With r2SCAN, we obtain for Cu replacing Co at the Σ5 (310) symmetric tilt boundary about [001] in fluorite-structured CoSi2 (one solute atom per 0.89 nm²) (remark: not checked against measurements; the host has moments that may be an artifact; the fracture surfaces are metastable) a ΔW_sep per solute atom (Rice-Wang), as-cleaved solute site, negative for embrittlement of -0.35 eV, an areal change in separation energy caused by the solute, with no solute rearrangement to other sites on the fracture surface of -0.06 J/m2 and an as-cleaved fracture-surface segregation energy relative to substitutional solute in bulk CoSi2 (negative = attractive) of -1.12 eV.
Calculations on W_In–Va_In in InGaZnO4 (IGZO) (#10) (Ga and Zn ordered in rows, charge +1, spin 1/2, on the In site with 6 O at a mean 2.19 Å and the In site with 6 O at a mean 2.19 Å, about C1 symmetry, nucleus: O with 1 Zn at 2.02 Å and 2 In at 2.22 to 2.23 Å, with the most spin) with HSE06 yield a N_p↑ − N_p↓ in the atom's PAW sphere of 0.726 electrons.
With LDA on r2SCAN+rVV10 geometries, we obtain for a free-standing (101) film of 6 cation layers cut from tetragonal (P42/nmc) Hf0.5Zr0.5O2 (indexed on a 3.6 × 3.6 × 5.2 Å cell, Hf and Zr in alternate planes, bare) (remark: not checked against measurements) a γ_surf (mean of both faces) of 1.44 J/m2, an energy measured from that of the bulk P21/c monoclinic structure of 423.0 meV per cation, a ΔE_bulk of the parent phase relative to the m-phase (P21/c) of 84.7 meV per cation and an absolute vacuum-level difference between the two surfaces of 0.01 eV.
With r2SCAN+rVV10, we obtain for 2-atom iridium cluster on the (110) surface of tungsten (lowest flat-lying form) a shortest Ir-Ir bond length in the cluster of 2.83 Å, a shortest interatomic distance to W in the surface of 2.43 Å, a cluster charge by Bader (QTAIM) partitioning of -1.66 e, a net spin magnetisation of the cluster by Hirshfeld partitioning of 0.0 μB and a cluster/support interaction energy with the isolated cluster kept at its adsorbed geometry (positive for attraction) of 13.13 eV.
With r2SCAN, we obtain for the inclusion of four cubically stacked layers on (0001) in Y (P63/mmc) (both faces together) (remark: not checked against measurements) a fault energy per unit area of 297 mJ/m² and an unrelaxed fault energy of 310 mJ/m².
With harmonic transition-state theory on rev-vdW-DF2, we obtain for the reaction Ru(acac)* + O* → Ru* + CH3C(O)2CHC(CH3)O* on Ru(10-11) (acac: acetylacetonate) (remark: this method missed its lab check on barriers; the saddle is only one stage's, and another may be higher; the barrier may be too low, as DFT didn't follow the whole path; DFT didn't follow the whole path; the saddle is mainly another motion than the bond's breaking) a log10 k_b (s⁻¹ per site, unit coverages) at 300 °C of 2.6.
Calculations on N_i–N_i in m-hafnium oxide (charge +4, Ci symmetry, local vibrational mode: the 4th highest of 5, shared by the defect's N and N) with r2SCAN yield a fraction of the mode's kinetic energy on one of the two N atoms of the defect of 0.27, a modal KE fraction on the other defect N of 0.27, a fractional contribution to the mode's kinetic energy from the larger contributor of 2 oxygen atoms 1.41 Å from the defect's nitrogen of 0.10, a proportion of the vibrational mode's kinetic energy carried by an O neighbour 1.41 Å away from the N of the defect (lesser share of 2 such neighbours) of 0.10, a fractional contribution to the mode's kinetic energy from the larger contributor of 2 oxygen atoms 1.42 Å from the defect's nitrogen of 0.08 and a proportion of the vibrational mode's kinetic energy carried by an O neighbour 1.42 Å away from the N of the defect (lesser share of 2 such neighbours) of 0.08.
Calculations on B_i in rutile (titanium dioxide) (in the growth that favours it most, with chemical potentials relative to the elements of -0.83 eV for B) with r2SCAN with HSE06 band edges (remark: a lower state may be missing; not checked against measurements) yield a ΔE_f(q = +3) with the Fermi energy at the VBM of -8.86 eV and a defect formation energy E^f for a mid-gap Fermi level of -3.79 eV.